Calculated properties

When atomic layer deposition (thermal) of nickel on Ni(111) from the diazabutadiene complex Ni(iPr-dad)2 and then N₂H₄ (doses: 10 Pa for 2 s then 100 Pa for 10 s, with 5 s purges, iPr-dad: 1,4-diisopropyl-1,4-diazabutadiene) is calculated with a mean-field microkinetic model on optB88-vdW//rev-vdW-DF2 (worse than guessing on published processes) (remark: this model missed its lab check; the model has no sink for the precursor's carbon, so any that stays limits growth; saturation is unsure, as dense layers rebuild the surface; self-limited growth), the net Ni growth per cycle at 300 °C is 1.2 atoms/nm² and the net Ni growth per cycle at 400 °C is 1.2 atoms/nm².
When an adlayer of dmap on Al/Cu-terminated η2-CuAl(001) (axes b < c < a) (1.48 nm² cell, dmap: 1-dimethylamino-2-propoxide) is calculated with rev-vdW-DF2, the work function at a coverage of 2.7 per nm² is 2.69 eV, the layer-averaged Bader charge of the adsorbates at a surface density of 2.7 nm⁻² is -0.96 e, the work function at a coverage of 4.1 per nm² is 3.44 eV and the layer-averaged Bader charge of the adsorbates at a surface density of 4.1 nm⁻² is -0.87 e.